Calculated properties

At the HSE06 ΔSCF level, a Si atom (bonded to 3 Si at 2.33 to 2.38 Å and 1 Al at 2.41 Å; bonded to the added Al; 1.9 Å into the Si from the interface) at a Si dangling bond (backed by three Si, a model of the Pb1 centre) with Al in place of the Si (charge 0; 0.8 Å into the Si from the interface) in a stack of SiO₂/Si(001) interface (remark: atoms' shifts narrowly missed their lab check; one small model of the interface; the frozen core made Si's shifts 12% too large in test molecules) shows a Si 2p XPS chemical shift from the mean binding energy inside the defect-free silicon of -0.35 eV.
According to PBEsol ΔSCF on HSE06 geometries, a Si atom (bonded to 3 O at 1.61 to 1.63 Å and 1 Si at 2.36 Å; 1.2 Å from the defect's centre; 4.2 Å into the amorphous SiO2 from the interface at the C face (000-1) of 4H-SiC) at an O vacancy (charge 0; 3.4 Å into the amorphous SiO2 from the interface at the C face (000-1) of 4H-SiC) in a stack of nitrided SiO₂ on the (0001) and (000-1) faces of 4H-SiC (remark: atoms' shifts narrowly missed their lab check; one small model of the interface; the frozen core made Si's shifts 12% too large in test molecules; includes this model's interface dipole) has a shift in the silicon 2p core-electron binding energy from its mean inside the pristine 4H-SiC of 1.66 eV, an initial-state component of the Si 2p binding-energy shift, referenced to the average peak position inside pristine 4H-SiC of 0.49 eV and a screening term in ΔEB(Si 2p), with the mean line inside the defect-free 4H-SiC taken as zero of 1.17 eV.
At the r2SCAN ΔSCF level, the (Ge_Si–B_C) defect complex in 4H-silicon carbide [P6₃mc] (4H polytype, charge -1, on the C site with 4 Si at 1.89 Å and the Si site with 4 C at 1.89 to 1.90 Å, atom: Si with 1 B at 1.90 Å and 3 C at 1.90 to 1.91 Å, 1.9 Å from the defect) (remark: such values missed their lab check; the frozen core may make Si's shifts 10 to 20% too large) shows a Si 2p core-level shift relative to the same site in the perfect crystal of -1.19 eV, a Si 2p BE shift referenced to the mean over Si sites in the pristine host of -1.17 eV, an initial-state component of the silicon 2p XPS chemical shift, referenced to the same crystallographic site in the defect-free host of -1.10 eV and a final-state contribution to the Si 2p core-level shift relative to the same site in the perfect crystal of -0.09 eV.